Q: What does PET-OMat-S (machine-learned potential) give for orthorhombic CrFeBSb in Pmn2₁, #31?
A: The formation enthalpy is 0.26 eV atom⁻¹.

Task: estimate the PBE+D3(BJ) result for PtReS3Se in P3m1.
Answer: formation enthalpy -0.11 eV atom⁻¹

Q: What does rev-vdW-DF2 give for CoNiO4 in Amm2?
A: The formation enthalpy is -0.82 eV atom⁻¹.

Q: What does rev-vdW-DF2 give for SiGe5C2 in P3m1?
A: The formation enthalpy is 0.99 eV atom⁻¹.

Q: What does DFT (LDA) give for tetragonal ordered Hg₀.₅Zn₀.₅Te in P4̄m2, #115?
A: The formation enthalpy is -0.14 eV atom⁻¹.

Task: estimate the PET-MAD-S 1.6 (machine-learned potential) result for tetragonal ordered ZnS₀.₅Se₀.₅ in P4̄m2, #115.
Answer: formation enthalpy -0.94 eV atom⁻¹

Task: estimate the rSCAN result for GePb2C2Sn in P3m1 (remark: doubtful: it includes the strain energy of another functional's geometry).
Answer: formation enthalpy 1.00 eV atom⁻¹

Task: estimate the DFT-PBEsol result for orthorhombic AlNbO₄ in Imm2, #44.
Answer: formation enthalpy -2.80 eV atom⁻¹